[PET-MAD-S 1.6+D3(BJ) (machine-learned potential)] SnS₂ (#166): volume per atom = 22.9 Å3/atom
[PET-MAD-S 1.6 (machine-learned potential)] Mg4CdSe5 (R3m) (remark: without LO-TO splitting): highest optical phonon frequency at Γ = 331 1/cm